Simulation summary

* Zn3SSe2 (#156): GW (G0W0 from PBE) calculated E_g (direct) 1.920 eV
* ordered Mg0.6Zn0.4O (#166), uniaxial strain ε = -1% along [1-100]: PBEsol calculated E_g (direct) 2.371 eV
* ordered Si0.5Ge0.5O2 (#65), under biaxial strain of -2.25% in the (001) plane: HSE06@PBE calculated E_g (direct) 5.406 eV
* SnSO4, freestanding sheet, biaxial in-plane strain ε = -1%: HSE06@PBE calculated E_g (direct) 5.549 eV
* YCl3 (#176), external pressure of 3 GPa: PBEsol calculated E_g (direct) 4.067 eV
* SiGe5 (#119): PBE calculated E_g (direct) 0.522 eV
* WS3 (#14): PBEsol calculated E_g (direct) 0.941 eV
* ZnTe, uniaxial strain ε = -1.5% along [110]: PBE0@PBE calculated E_g (direct) 2.619 eV [lab value: unstrained ZnTe (cubic, F-43m): band gap 2.26 eV (300 K)]
* B6O (#166), uniaxial strain ε = -4.5% along [0001]: r2SCAN calculated E_g (direct) 2.180 eV
* A-type Sc2O3: HSE06 calculated E_g (direct) 5.543 eV [lab value: Sc2O3 (Ia-3): band gap 6.0 eV (approximate)]
* HgZnSSe (#160), uniaxial strain ε = +1% along [0001]: r2SCAN calculated E_g (direct) 0.697 eV
* PbZrO3 (#63): HSE06@PBE calculated E_g (direct) 3.128 eV
* AlBiO3 (#148), under biaxial strain of +2.4% in the (0001) plane: HSE06@PBE calculated E_g (direct) 4.327 eV
* BaSnZr2O6 (Pmm2): HSE06@PBE calculated E_g (direct) 4.209 eV
* In2AlPAs2 (#44), shear strain of +3% between the [010] and [001] directions: rev-vdW-DF2 calculated E_g (direct) 0.264 eV
* NaGaSi2O6 clinopyroxene, uniaxial ε_[100] = +2.25%, ε_⊥ = 0: HSE06@PBE calculated E_g (direct) 5.778 eV